formula & symmetry & system & functional & remark & result \\
\hline
MgPd5As & P4/mmm & (100) surface, ending in half a plane of MgPd2 over Pd3As & DFT (r2SCAN) & - & surface energy γ 1.54 J m-2 \\
BaCa2Se3 & P-3m1 & (10-12) surface, ending in BaCa2Se3 over BaCa2Se3, from the bulk band edges & hybrid DFT (HSE06) & - & ionization energy 4.94 eV \\
ScF3 & Pm-3m & - & r²SCAN with HSE06 band edges & only lower bounds & n-type doping limit (E$_{CBM}$ − E$_F$) -0.08 eV \\
AuSeO$_3$ & P-1, No. 2 & oxygen vacancy, 2i site at (0.27, 0.66, 0.46), in equilibrium with the host's decomposition products & r²SCAN+rVV10 with HSE06 band edges & further charges may be stable & ΔE$_f$(q = 0) with the Fermi energy at the VBM 0.95 eV \\
MgO (magnesium oxide) & - & sulfur diffusing interstitially, rock-salt, q = 0 & hybrid DFT (HSE06) & In earlier runs, with structures that HSE06 relaxed itself, its barrier was 1.36 eV, so r2SCAN's may not suit this or the later methods; this method missed its lab check & migration energy barrier for 3D percolation 1.10 eV \\
(100) cubic antiperovskite potassium auride oxide surface & - & outermost layer a half-occupied layer of KAu, subsurface K$_2$O & r²SCAN+rVV10 & - & shift of the outer K atoms toward the vacuum, relative to the slab midplane -0.04 Å; shift of the outer Au atoms toward the vacuum, relative to the slab midplane -0.20 Å \\
SrNiRuO6 & C2 & (021) surface, ending in O over 2 O and, on the other side, ending in O over Ni & r²SCAN+U & - & mean surface energy γ 0.68 J m-2; tensile surface stress averaged over both faces and all in-plane directions -0.1 N/m \\
BaYAgSe2S & Cmcm & (130) surface, ending in Ag over BaS & r²SCAN+rVV10 & - & shift of the outer Ag atoms toward the vacuum, relative to the slab midplane -0.30 Å \\
Y$_2$Te$_3$ (yttrium(III) telluride) & R-3m, No. 166 & electron self-trapping & r²SCAN+rVV10 & no self-trapped carrier was found & trapping energy E$_{trap}$ 0.00 eV \\
La3CuSiS7 & P63 & self-trapped electron & DFT (r2SCAN) & no self-trapped carrier was found & trapping energy E$_{trap}$ 0.00 eV \\
(100) TiV$_2$O$_7$ surface & Pa-3, No. 205 & outermost layer O, subsurface V & DFT (r2SCAN) & - & height of occupied surface states above the valence-band maximum (VBM) 0.25 eV; mean tensile surface stress (τ$_{11}$ + τ$_{22}$)/2 0.5 N/m \\
(100) Ti$_3$Ge surface & I-4, No. 82 & outermost layer Ti, subsurface Ge and Ti & DFT (r2SCAN) & - & mean tensile surface stress (τ$_{11}$ + τ$_{22}$)/2 0.8 N/m \\
A15 Mo$_3$Ge & Pm-3n, No. 223 & pair of Ge_Mo and Mo_Ge antisite defects, charge: 0 & DFT (r2SCAN) & - & swap energy ΔE$_{swap}$ for two nearby atoms 2.91 eV \\
(010) ZrCu surface & Cm, No. 8 & outermost layer Zr, subsurface 2 Cu & DFT (r2SCAN) & - & E$_{vac}$ − E$_F$ 3.84 eV \\
(100) Rb$_2$SnTe$_5$ surface & I4/mcm, No. 140 & outermost layer 2 Te, subsurface Rb$_2$SnTe & r²SCAN+rVV10 & - & shift of the outer Te atoms toward the vacuum, relative to the slab midplane 0.06 Å \\
MgCd$_2$ZnTe$_4$ & I-4, No. 82 & interstitial hydrogen atom, at the chemical potential limit most favorable to the defect & r²SCAN+rVV10 with HSE06 band edges & - & defect formation energy at mid-gap 2.02 eV \\
Ba3(VO)2(PO4)4 & P-1 & self-trapped hole & DFT (r2SCAN) & - & trapping energy E$_{trap}$ 0.83 eV; level energy relative to the VBM (E − E$_{VBM}$) 2.01 eV; structural distortion energy ΔE$_{dist}$ 1.18 eV \\
(110) cubic antiperovskite Sr$_3$BiN surface & - & outermost layer a half-occupied layer of Sr, subsurface SrBiN, from the bulk band edges & hybrid DFT (HSE06) & The ionisation energy lies outside the usual range, so it may be wrong & EA 0.84 eV \\
ZrSiO$_4$ (zirconium silicate) & I4$_1$/amd, No. 141 & yttrium on the zirconium site adjacent to aluminum on the silicon site & hybrid DFT (HSE06) & - & E$_{bind}$ for Fermi level in the middle of the gap (positive if bound) -0.43 eV; E$_{bind}$ for Fermi level at the host's own trapped electron's level (positive if bound) -0.43 eV; E$_{bind}$ for neutral pair from neutral constituents (positive if bound) 0.24 eV \\
(10-11) Y$_5$Zr$_3$N$_8$ surface & R-3m, No. 166 & outermost layer a half-occupied layer of Y$_2$Zr$_2$, subsurface 4 N & DFT (r2SCAN) & - & mean surface energy γ 2.69 J m-2; tensile surface stress averaged over both faces and all in-plane directions -0.8 N/m \\
(11$\bar{2}$0)-oriented AgLa$_3$S$_7$Sn surface & P6$_3$, No. 173 & outermost layer La, subsurface S, from the bulk band edges & DFT (r2SCAN) & - & ionization energy 4.52 eV \\
(001) Nb$_4$FeP surface & P4/mcc, No. 124 & outermost layer FeP, subsurface 4 Nb & DFT (r2SCAN) & - & E$_{vac}$ − E$_F$ 4.27 eV \\
cubic Y2O3 & Ia-3 & Si on O's site, in the growth that favours it most & r²SCAN with HSE06 band edges & - & ΔE$_f$(q = +4) with the Fermi energy at the VBM -10.00 eV; ΔE$_f$(q = +3) with the Fermi energy at the VBM -6.75 eV; ΔE$_f$(q = +1) with the Fermi energy at the VBM 0.64 eV; ΔE$_f$(q = 0) with the Fermi energy at the VBM 4.02 eV; ΔE$_f$(q = -1) with the Fermi energy at the VBM 8.84 eV; ΔE$_f$(q = -2) with the Fermi energy at the VBM 13.63 eV \\
(011) ZnSnAsP surface & I2$_1$2$_1$2$_1$, No. 24 & outermost layer a half-occupied layer of As, subsurface Zn, from the bulk band edges & hybrid DFT (HSE06) & - & EA 3.72 eV \\
V4WMo3 & Pmmm & (001) surface, ending in VMo over VMo and VW & DFT (r2SCAN) & - & E$_{vac}$ − E$_F$ 4.65 eV \\
(011) Ca$_5$MoN$_5$ surface & Pbcm, No. 57 & outermost layer N, subsurface CaN, Ca, Ca (out of Ca$_2$N) and CaMo & DFT (r2SCAN) & - & mean tensile surface stress (τ$_{11}$ + τ$_{22}$)/2 0.6 N/m \\
orthorhombic lead chloride & - & chlorine diffusing interstitially, ion charge: -1, path: the easiest that leads in all three directions & r²SCAN+rVV10 on a learned potential's paths & - & 3D migration barrier 0.33 eV \\
PNF$_2$ & Cmc2$_1$, No. 36 & sulfur on the fluorine site & r²SCAN+rVV10 with HSE06 band edges & - & zero-phonon line energy E$_{ZPL}$ for capture of an electron by the defect with charge 0 4.36 eV; Franck–Condon relaxation energy on electron trapping by the 0 charge state 0.98 eV; mean phonon energy of the q → q − 1 electron-capture transition with q = 0 85 meV; HR factor S, lower limit (e⁻ capture, charge state 0) 11.4; classical energy barrier to non-radiative electron capture by the defect in charge state 0 2.92 eV; photoluminescence peak energy for radiative recombination of a conduction-band electron with the defect in charge state 0 3.38 eV \\
hexagonal zinc telluride & P6$_3$mc, No. 186 & fluorine on the tellurium site & r²SCAN+rVV10 with HSE06 band edges & - & transition level ε(-/+) measured from the VBM 1.21 eV; transition level ε(-/+) measured down from the CBM 1.13 eV \\
BaMnF4 & Cmc21 & (100) surface, ending in half a plane of BaMnF4 over BaMnF4 & r²SCAN+U & - & surface energy γ 0.59 J m-2 \\
MgGeTeO$_6$ & P-31c, No. 163 & tellurium vacancy & DD-RSH-CAM & further charges may be stable & transition level ε(0/3+) measured from the VBM 3.15 eV; transition level ε(0/3+) measured down from the CBM 3.44 eV; acceptor ionization energy (-/0) 4.09 eV; transition level ε(-/0) measured down from the CBM 2.50 eV; transition level ε(2-/-) measured from the VBM 4.67 eV; transition level ε(2-/-) measured down from the CBM 1.91 eV \\
(001) Mn$_3$Pt surface & P-4m2, No. 115 & outermost layer MnPt, subsurface Mn & DFT (r2SCAN) & - & E$_{vac}$ − E$_F$ 4.22 eV \\